Crystal & Case & Method & e²qQ/h for ²⁵Mg [MHz] & net spin within the atom's Voronoi cell [electrons] \\
\hline
magnesium oxide & point defect N$_\text{O}$, charge 0, spin 1/2, about D3d symmetry, nucleus: Mg with 5 O at 2.07 to 2.12 Å and 1 N at 2.14 Å, 2.14 Å from the atom with the most spin, mean of 6 alike & DD-PBE0 on HSE06 geometries & -2.47 & 0.012 \\